First-principles data

| Compound | Symmetry | System | Method | Result |
|---|---|---|---|---|
| LaCoNiSi2 | I-4m2, No. 119 | - | DFT-r2SCAN | ε2 at 3 eV excluding the intraband (Drude) term 12; ε2 at 5 eV excluding the intraband (Drude) term 9.2 |
| AgBiSnTe3 | P2_1/m, No. 11 | Sn-119 Mossbauer data | r2SCAN+rVV10 | δ(Sn) relative to CaSnO3 or SnO2 3.59 mm/s; Sn quadrupole splitting -0.54 mm/s; electric field gradient (EFG) Vzz at tin nuclei 6.40 ×10²¹ V/m²; quadrupole asymmetry parameter for tin 0.24 |
| LaAg2GaSn | P4/nmm | - | DFT-r2SCAN | compression modulus 78 GPa |
| Mn13FeSi2O22 | P-3m1 | - | r2SCAN+U | electron occupation of the 3d subshell per manganese atom 5.0; DOS-weighted average of E − EF over occupied Mn 3d states -4.02 eV; electron occupation of the 3d subshell per iron atom 5.7; DOS-weighted average of E − EF over occupied Fe 3d states -6.76 eV; electron occupation of the 3p subshell per silicon atom 0.9; DOS-weighted average of E − EF over occupied Si 3p states -6.61 eV |
| Ni2Pt9Au | P4/mmm, No. 123 | - | DFT-r2SCAN | average Bader volume of Ni 9.8 Å^3; average Bader volume of Pt 15.8 Å^3; average Bader volume of Au 15.5 Å^3 |
| Sr6SbSe4 | Cmcm, No. 63 | - | DFT-HSE06 | calculated direct band gap 0.31 eV |
| Zr2Ti4Au3N3 | C2/c | - | DFT-r2SCAN | formation energy per atom -1.24 eV/atom |
| NbVRu2Sb2 | Pm | - | DFT-r2SCAN | conduction-band effective mass 0.49 mₑ |
| VMnRuIr | F-43m, No. 216 | - | DFT-r2SCAN | DOS at the Fermi level (SOC included) 0.28 per eV per atom; binding energy per atom relative to free atoms (SOC included) 5.50 eV/atom |
| Ba2NiTe4O10Cl2 | P-1, No. 2 | - | r2SCAN+U | C44 21.3 GPa; C55 29.7 GPa; C66 23.1 GPa; C14 -4.5 GPa; C15 -15.6 GPa; C16 11.1 GPa |
| CdHCl | P21/c | - | r2SCAN shifted to the HSE06 gap | refractive index in the long-wavelength limit 2.01; high-frequency dielectric constant 4.05; refractive index n (λ = 589 nm) 2.13; long-wavelength birefringence 0.230; birefringence at 589 nm 0.351; direct absorption edge (α = 1 μm⁻¹) 2.68 eV |
| Ni6Pt5Ga | Immm, No. 71 | - | DFT-r2SCAN | average Bader volume of Ni 10.2 Å^3; average Bader volume of Pt 16.6 Å^3; average Bader volume of Ga 10.9 Å^3 |
| NaCa2SbCl8 | P2/m | - | r2SCAN+rVV10 | mean atomic volume 27.1 Å^3/atom |
| Rb2MoCl2F4 | C2/m | - | r2SCAN+U | average Bader volume of Rb 26.8 Å^3; average Bader volume of Mo 11.1 Å^3; average Bader volume of Cl 31.9 Å^3; average Bader volume of F 16.8 Å^3 |
| Rb2PuO2Cl4 | C2/m, No. 12 | - | r2SCAN+U | magnitude of CQ(O) 1.70 MHz; max. NQR freq. (O) 0.510 MHz; electric field gradient (EFG) Vzz at chlorine nuclei 5.58 ×10²¹ V/m²; quadrupole asymmetry parameter for chlorine 0.97; magnitude of CQ(Cl) 11.0 MHz; max. NQR freq. (Cl) 6.32 MHz |
| SrPd9Sb2 | I4_1/amd, No. 141 | - | DFT-r2SCAN | electron occupation of the 4d subshell per palladium atom 9.4; DOS-weighted average of E − EF over occupied Pd 4d states -2.81 eV; electron occupation of the 5s subshell per antimony atom 1.6; DOS-weighted average of E − EF over occupied Sb 5s states -10.37 eV; electron occupation of the 5p subshell per antimony atom 3.2; DOS-weighted average of E − EF over occupied Sb 5p states -4.86 eV |